Computed values

Calculations on sphalerite ZnSe (+1% equibiaxial strain in (111)) with RPBE yield an energy relative to the unstrained cell of 1.415 meV/atom and a mean in-plane stress, positive in tension of 0.896 GPa. With PBE+D3(BJ), we obtain for NaCl-type CaTe (+2% equibiaxial strain in (001)) an energy relative to the unstrained cell of 7.721 meV/atom and a mean in-plane stress, positive in tension of 1.919 GPa. With PET-OMat-S (machine-learned potential), we obtain for tetragonal Na2HgO2 [I4/mmm] (-4.5% biaxial strain in (001), no Poisson relaxation) an energy relative to the unstrained cell of 20.48 meV/atom and a mean in-plane stress, positive in tension of -5.158 GPa. Calculations on trigonal SiGe [P-3m1] (+2.4% [0001] uniaxial strain) with rSCAN yield an energy relative to the unstrained cell of 7.280 meV/atom and a uniaxial stress, positive in tension of 4.475 GPa. Calculations on trigonal B2NP [P3m1] (+1.5% equibiaxial strain in (0001)) with PET-OMat-S (machine-learned potential) yield an energy relative to the unstrained cell of 6.058 meV/atom and a mean in-plane stress, positive in tension of 7.053 GPa. Calculations on 3C-GaP (+2.4% biaxial strain in (001), no Poisson relaxation) with PET-OMAD-S (machine-learned potential) yield an energy relative to the unstrained cell of 12.10 meV/atom and a mean in-plane stress, positive in tension of 3.836 GPa. With GGA-PBE, we obtain for InAlN2 [P3m1] (-1.2% biaxial strain in the (10-10) plane) an energy relative to the unstrained cell of 3.648 meV/atom and a mean in-plane stress, positive in tension of -3.682 GPa. With MACE-MPA-0 (machine-learned potential), we obtain for trigonal Pt2Al3 [P-3m1] (+0.5% [0001] uniaxial strain) an energy relative to the unstrained cell of 0.232 meV/atom and a uniaxial stress, positive in tension of 0.931 GPa. Calculations on layered LiCoO2 (-1% equibiaxial strain in (10-10)) with WC yield an energy relative to the unstrained cell of 1.617 meV/atom and a mean in-plane stress, positive in tension of -3.268 GPa. Calculations on zinc blende GaAs [F-43m] (+2.4% [110] uniaxial strain) with LDA yield an energy relative to the unstrained cell of 4.541 meV/atom and a uniaxial stress, positive in tension of 2.685 GPa. With Stillinger-Weber (force field), we obtain for hexagonal GaN (+1.5% equibiaxial strain in (0001)) an energy relative to the unstrained cell of 6.531 meV/atom and a mean in-plane stress, positive in tension of 5.995 GPa. With MACE-MPA-0 (machine-learned potential), we obtain for c-BAs (+0.8% [001] uniaxial strain) an energy relative to the unstrained cell of 0.414 meV/atom and a uniaxial stress, positive in tension of 1.193 GPa. Calculations on D022 NbAl3 (+2% strain along [110], no Poisson relaxation) with PET-MAD-S 1.6 (machine-learned potential) yield an energy relative to the unstrained cell of 5.510 meV/atom and a uniaxial stress, positive in tension of 5.432 GPa. With GFN1-xTB (tight binding), we obtain for zinc-blende AlP [F-43m] (+2% biaxial strain in the (001) plane, other dimensions held) an energy relative to the unstrained cell of 7.670 meV/atom and a mean in-plane stress, positive in tension of 2.762 GPa. Calculations on B2NAs [P-4m2] (-3% uniaxial strain along [110]) with GGA-PBE yield an energy relative to the unstrained cell of 9.059 meV/atom and a uniaxial stress, positive in tension of -9.947 GPa. With PET-OMat-S (machine-learned potential), we obtain for trigonal Li2ZrN2 [P-3m1] (+2% strain along [11-20], no Poisson relaxation) an energy relative to the unstrained cell of 4.346 meV/atom and a uniaxial stress, positive in tension of 6.645 GPa.